Calculated properties

SiH4(ads) → SiH3(ads) + H(ads) on Si-terminated Mo3Si(110), PF3-precovered at 3.7 nm⁻² (supercell area of 1.35 nm²) was studied in harmonic transition-state theory on r2SCAN+rVV10//rev-vdW-DF2 (remark: the same calculation in rev-vdW-DF2 missed its lab check on clean surfaces' barriers; the layer rearranges into a higher form than its reference, and a lower one may exist), where its log10 of the forward rate constant in s⁻¹ (200 °C) equals 11.3, its log10 of the forward rate constant in s⁻¹ (300 °C) equals 11.7, its log10 of the forward rate constant in s⁻¹ (400 °C) equals 12.0, its log10 of the backward rate constant in s⁻¹ (300 °C, per site at unit coverages) equals 12.4 and its log10 of the reaction probability per collision from the gas (300 °C, if the layer doesn't block it) equals 0.0. Within RPBE on r2SCAN geometries, lithium in place of an ruthenium atom in amorphous Ru50Ti50 (mean value over the sites sampled) (remark: not checked against measurements; a learned potential made the glass) is found to have a substitution energy (against bulk Li and bulk Ru) of 0.89 eV.